Calculated properties

- Cs4RhO4(010) surface (C2/m), 9.9 Å slab: HISS electron affinity χ 2.41 eV
- Y3GaSi3 (Imm2): HISS theoretical bandgap energy 0.00 eV
- Ca3YAu4 (Im-3m), neutral O interstitial, 32-atom cell: r2SCAN meta-GGA electronic density of states near the Fermi level (within about 0.4 eV) 0.553 states/eV per atom
- Zr2Sn(100) surface (Pnma), 11.8 Å slab: r2SCAN meta-GGA electronic density of states near the Fermi level (within about 0.2 eV) 1.022 states/eV per atom